Simulation summary

* Zn-doped antipolar orthorhombic Pbca HfO2 with 9.38% Zn on the cation sites and 4.69% charge-compensating O vacancies on the O sites, cell and ions relaxed to zero stress, single Hf29Zn3O61 SQS cell: r2SCAN+rVV10 (remark: not checked against measurements) energy relative to the polar Pca21 phase -10.1 meV per formula unit
* antipolar orthorhombic (Pbca) ZrO2 with Y on 6.25% of the cation sites, Gd on 6.25% of the cation sites and compensating vacancies on 3.12% of the O sites, stress-free, one quasi-random Zr28Y2Gd2O62 cell: HSE06 on r2SCAN+rVV10 geometries (remark: not checked against measurements; a more distorted form of the stress-free polar phase is lower) energy relative to the polar Pca21 phase -12.3 meV per formula unit
* tetragonal (P42/nmc) ZrO2 with Bi on 12.5% of the cation sites and compensating vacancies on 3.12% of the O sites, stress-free, one quasi-random Zr28Bi4O62 cell: HSE06 on r2SCAN+rVV10 geometries (remark: the same calculation in r2SCAN+rVV10 missed its lab check) energy relative to the polar Pca21 phase -16.2 meV per formula unit
* Ge:Hf0.5Zr0.5O2 in the antipolar Pbca phase, 18.8 cation% Ge, cell and ions relaxed to zero stress, single Hf13Zr13Ge6O64 SQS cell: r2SCAN+rVV10 (remark: not checked against measurements; the polar phase is strongly distorted) energy relative to the polar Pca21 phase 66.7 meV per formula unit
* tetragonal (P42/nmc) HfO2 with Nb on 3.12% of the cation sites and N on 1.56% of the anion sites, stress-free, one quasi-random Hf31NbO63N cell: PBEsol (remark: the same calculation in r2SCAN+rVV10 missed its lab check) energy relative to the polar Pca21 phase 70.8 meV per formula unit
* charge-compensated La-doped tetragonal Hf0.5Zr0.5O2 (P42/nmc) with La on 12.5% of cation sites and vacancies on 3.12% of O sites, cell and ions relaxed to zero stress, single Hf14Zr14La4O62 SQS cell: PBEsol (remark: the same calculation in r2SCAN+rVV10 missed its lab check; the tetragonal cell is distorted, and is tetragonal only on average) energy relative to the polar Pca21 phase -30.2 meV per formula unit
* antipolar orthorhombic (Pbca) HfO2 with Ce on 12.5% of the cation sites, stress-free, one quasi-random Hf28Ce4O64 cell: LDA (remark: not checked against measurements) energy relative to the polar Pca21 phase -7.7 meV per formula unit
* P42/nmc Hf0.5Zr0.5O2 containing 3.12 cation% La, 3.12 cation% Al and compensating vacancies on 1.56% of O sites, cell and ions relaxed to zero stress, single Hf15Zr15LaAlO63 SQS cell: LDA (remark: the same calculation in r2SCAN+rVV10 missed its lab check; the tetragonal cell is distorted, and is tetragonal only on average) energy relative to the polar Pca21 phase -6.1 meV per formula unit
* monoclinic (P21/c) ZrO2 with Ba on 6.25% of the cation sites and compensating vacancies on 3.12% of the O sites, stress-free, one quasi-random Zr30Ba2O62 cell: HSE06 on r2SCAN+rVV10 geometries (remark: not checked against measurements) energy relative to the polar Pca21 phase -32.5 meV per formula unit
* co-substituted antipolar Pbca-HfO2 with V at a cation fraction of 12.5% and N at an anion fraction of 6.25%, cell and ions relaxed to zero stress, single Hf28V4O60N4 SQS cell: r2SCAN (remark: not checked against measurements) energy relative to the polar Pca21 phase 28.4 meV per formula unit
* monoclinic (P21/c) Hf0.5Zr0.5O2 with Si on 3.12% of the cation sites, stress-free, one quasi-random Zr16Hf15SiO64 cell: LDA (remark: not checked against measurements) energy relative to the polar Pca21 phase -40.8 meV per formula unit
* Sb-doped monoclinic Hf0.5Zr0.5O2 (P21/c) with Sb on 6.25% of cation sites and charge-compensating vacancies on 1.56% of O sites, cell and ions relaxed to zero stress, single Hf15Zr15Sb2O63 SQS cell: HSE06 on r2SCAN+rVV10 geometries (remark: not checked against measurements) energy relative to the polar Pca21 phase -48.5 meV per formula unit